formula & symmetry & case & method & remark & result & measured \\
\hline
pyrochlore Dy$_2$Sn$_2$O$_7$ & - & - & HSE06 & 4f levels left out & calculated least direct gap 4.60 eV & - \\
Cu$_5$Cr$_2$O$_{10}$ & No. 2 & - & r2SCAN & - & bulk modulus 63 GPa & - \\
Mg2RuGa3 & P63/mmc & - & r2SCAN & - & shear modulus 45 GPa; Young's modulus 117 GPa & - \\
YPt$_2$Zn$_4$ & No. 136 & (110) face & r2SCAN & - & surface energy 1.19 J/m² & - \\
SbSe$_2$ & No. 12 & - & r2SCAN+rVV10 & - & exfoliation energy 21.4 meV/Å² & - \\
Sc$_4$MgGa$_3$ & No. 166 & - & r2SCAN & - & net magnetic moment 0.00 μB per atom & - \\
Sr2Zn3Si & Cm & - & r2SCAN & - & formation energy -0.33 eV per atom & - \\
MgCdGe2P4 & I-4 & (121) surface & r2SCAN & - & surface energy 0.86 J/m² & - \\
Rb$_2$SiS$_3$ & No. 12 & (110) face & r2SCAN & - & surface energy 0.20 J/m² & - \\
ordered Sr$_{0.75}$Ca$_{0.25}$S & No. 65 & (010) face & r2SCAN & - & surface energy 0.46 J/m² & - \\
Ca$_2$Sb & No. 139 & - & r2SCAN+rVV10 & - & density 3.59 g/cm³; energy above competing phases -3 meV/atom; cohesive energy 3.47 eV/atom & Ca2Sb (I4mm): density = 3.65 g/cm³ (single crystal) \\
ordered MnSb$_{0.75}$As$_{0.25}$ & No. 187 & - & r2SCAN & - & bulk modulus 54 GPa & - \\